Calculated properties

Crystal	Symmetry	System	Theory	Remark	Formation enthalpy [eV]
Zr<sub>3</sub>SSe<sub>4</sub>Te	P3m1	neutral Se-on-Te antisite defect, 36-atom cell, from the pure elements	r2SCAN+D3(BJ)	-	-0.76
LaInAl	Pnma	neutral In vacancy, 24-atom cell, from the pure elements	r2SCAN+D3(BJ)+SOC	doubtful: it includes the strain energy of another functional's geometry	2.20
Pd12CuSb3	P4/mmm	neutral Cu-on-Sb antisite (site 1 of 2), 32-atom cell, from the pure elements	PBEsol	-	1.59
Y<sub>2</sub>ScGa<sub>6</sub>	P-31m	neutral Ga-on-Sc antisite defect, 54-atom cell, from the pure elements	PBEsol	doubtful	2.67